* monoclinic O₉Sr₃TcTi₂ (space group C2/m, #12): r2SCAN+U cell volume per atom 12.1 A^3/atom
* tetragonal Mn₄NbP₂ (space group P4₂/mnm, #136): DFT-r2SCAN cell volume per atom 12.4 A^3/atom
* orthorhombic O₅Ru₂Y (space group Pnma, #62): DFT-r2SCAN largest atom-resolved magnetic moment 0.85 Bohr magnetons, magnetic polarization J 0.00 T, magnitude of the spin polarisation P at the Fermi energy 0.00 %, energy of the lowest non-ferromagnetic order relative to the ferromagnetic state -7.7 meV per magnetic atom
* triclinic AlBaO₄ (space group P-1, #2): DFT-r2SCAN formation energy -2.42 eV/atom
* ScRhCu2 (space group P2/m): DFT-r2SCAN cell volume per atom 14.1 A^3/atom
* cubic ClSbTe (space group F-43m, #216): rev-vdW-DF2 net magnetization 0.00 μB/atom
* triclinic Cs₄NNaPbS₃ (space group P-1, #2): DFT-r2SCAN crystal density 3.92 g/cm^3, decomposition energy (negative if stable) 64 meV atom⁻¹, atomization energy per atom 3.00 eV/atom
* orthorhombic Ir₇Re₂Ru₃ (space group Amm2, #38): DFT-r2SCAN shear modulus of elasticity 197 GPa, Young's modulus (Y) 505 GPa